## ReB (Pnma)
r²SCAN results
remark: without LO-TO splitting
ω_max(Γ): 732 cm⁻¹